α-cristobalite SiO₂(101) slab bearing 4.9 single silanols (≡Si-OH) per square nanometer of surface, band of the Hf-O stretch of OH bonded to Hf (mixed with the bend of OH bonded to Hf; the 3rd highest in wavenumber of 3 such; 2 modes per cell) at the reacting site before the step Hf-O-H* + SiH(NMe2)3 → Hf-O-SiH(NMe2)2* + HNMe2 (earlier: HfCl4 binds at O-H and loses Cl as HCl, then H2O replaces the grafted group's Cl with OH, releasing HCl (three times)), slab model with a cell area of 1.6 nm²; DFT-PBEsol (remark: not checked against measurements); infrared intensity (per cell, field normal to the surface): 2.5 km/mol
β-Si3N4(0001) with 6.0 OH and 6.0 NH per nm², band of the rock of CH3 bonded to Si (mixed with the torsion of OH bonded to Si; the 3rd highest in wavenumber of 3 such; 3 modes per cell) at the reacting site after the step O-H* + SiMe3(NMe2) → O-SiMe3* + HNMe2, 1.5 nm² cell; r²SCAN+rVV10 (remark: not checked against measurements; the product may have lower forms; less sure, as it couples to atoms that were held); infrared intensity (per cell, field normal to the surface): 14 km/mol
clean Si(001)-2×1, band of the bend of SiH bonded to three Si (2 modes per cell) at the reacting site after the step Si2H6(g) → Si2H5* + H* (at neighbouring atoms of two dimers in one row (bare Si and bare Ge)), 2.4 nm² cell; r²SCAN+rVV10 (remark: not checked against measurements; the product may have lower forms); infrared intensity (per cell, field normal to the surface): 0.2 km/mol
Ge(001)-(2×1) slab with the remaining surface sites passivated by hydrogen, band of the wag of BH2 bonded to two Ge (one mode per cell) at the reacting site after the step B2H6(g) → BH3* + BH3(g) (at the two atoms of one dimer (bare Ge and bare Ge)), slab model with a cell area of 2.6 nm²; rev-vdW-DF2 (remark: not checked against measurements; the product may have lower forms); infrared intensity (per cell, field normal to the surface): 0.3 km/mol